[r2SCAN+rVV10] triclinic Ga5Cd4KS12 (#1): mass density = 3.96 g/cm3, E_hull (compound itself excluded from the hull) = 9 meV atom⁻¹, crystal binding energy relative to isolated atoms = 3.55 eV/atom; vs lab value: Ga5Cd4KS12 (hexagonal axes, rhombohedral, R3): density 3.961 g/cm³ (calculated from X-ray cell)